First-principles data

Compound	Symmetry	Case	Theory	Remark	Result
hexagonal LuCuO2	#194	neutral He_i, 32-atom supercell, elemental reference states	r²SCAN	-	defect formation energy 0.69 eV
rhombohedral YBiO3	#148	(0001) surface plane, 14.8-Å-thick slab	HSE06	-	ionization energy 6.85 eV
tetragonal CrRuIr6	#123	-	r²SCAN	-	density of states within about 0.4 eV of the Fermi level 0.867 states/eV per atom; spin polarisation near the Fermi level 8.01 %; largest spin moment on one atom 2.546 μB
tetragonal Sr2MgIn2	#127	(100) surface plane, 15.8-Å-thick slab	PBEsol	-	work function 2.69 eV
tetragonal RbAuC2	#123	(110) surface plane, 6.3-Å-thick slab	mBEEF	-	electron affinity 2.41 eV
tetragonal MgCdSn8Te10	#83	-	PBEsol	-	computed band gap 0.00 eV
tetragonal VCuGa2	#123	Pd_Cu, site fraction 1/8	PBEsol	-	substitution energy -0.61 eV
YPd3AuB	P-31m	neutral B vacancy, 36-atom cell, from the pure elements	r²SCAN	-	defect formation energy 0.20 eV
cubic Fr2AgInCl6	#225	Mg_In, site fraction 1/4	r²SCAN	-	lattice constant a 10.51 Å; mean distance from the doped site to its 6 nearest neighbours 2.579 Å; change in volume per atom -1.838 %
tetragonal Mg2SnSiP4	#82	(100) surface plane, 14.5-Å-thick slab	r²SCAN	-	electron affinity 3.72 eV
tetragonal BaZnAl3	#119	-	PBEsol	-	lowest optical phonon at the zone centre (negative if imaginary) 78.24 cm⁻¹
rhombohedral RbLi2InCl6	#148	(11-20) surface plane, 12.7-Å-thick slab	HSEsol+SOC	-	computed band gap 4.71 eV
tetragonal Ti6CN2	#136	(001) surface plane, 13.7-Å-thick slab	r²SCAN	-	work function 3.03 eV
cubic Cs2NaAlF6	Fm-3m	(110) surface, 12.1 Å film	r²SCAN	-	electron affinity 1.17 eV
Rb2PdSSe	Cmc21	neutral Se-on-S antisite, 30-atom cell	r²SCAN	-	mean outward shift of the defect site's first shell of neighbours 0.046 Å; largest shift of a host atom 0.140 Å
Ti6Ta2Mo	P-3	-	r2SCAN+SOC	doubtful: it includes the strain energy of another functional's geometry	energy of formation 0.01 eV/atom
trigonal Ti3InS6	#164	-	vdW-DF2	-	density of states within about 0.4 eV of the Fermi level 0.408 states/eV per atom
cubic MgInBi	#216	-	PET-OMAD-S (machine-learned potential)	-	energy of formation -0.07 eV/atom
trigonal AgInP2Se6	#163	two-dimensional crystal, N = 2 layers	rVV10	-	computed band gap 0.54 eV
monoclinic Ba2N2At	#15	-	r²SCAN	-	volume 28.2 Å³/atom
orthorhombic RbCO	#69	-	RS-DDH	-	computed band gap 4.88 eV
monoclinic Y2CrMnO6	#14	(010) surface plane, 5.6-Å-thick slab	PBEsol	not the ground state	surface energy 1.28 J/m2
rhombohedral As3Se2SCl3	#146	-	HSE06+D3(BJ)	-	hole mass (harmonic mean over directions) 0.867 m_e; shear modulus (Hill average) 16.87 GPa; Young's modulus (Hill average) 43.46 GPa; highest zone-centre vibration of the computed cell 327.1 cm⁻¹; energy of mixing from AsSeCl and AsSCl in the P3m1 structure 0.464 meV/atom; Poisson's ratio (Hill average) 0.288
Hf2Ti3CN4	I4mm	(110) surface, 4.4 Å film	PBEsol	doubtful	density of states within about 0.2 eV of the Fermi level 0.520 states/eV per atom